r2SCAN gives rhombohedral Ba2RhPd (R3m, #160) (+1.5% strain applied along the [1-100] axis) a N(E) within ~0.2 eV of EF of 0.549 states/eV per atom, an average vF of 3.046 10⁵ m/s, an E(ε) − E(0) of 1.230 meV atom⁻¹ and a longitudinal stress in uniaxial tension (+) or compression (−) of 0.679 GPa.

TM predicts that RbCO3 (R-3c) (remark: doubtful: the average over energy may be far from the value at the Fermi level itself, and can even change the other way) has a N(E) within ~0.2 eV of EF of 1.100 states/eV per atom.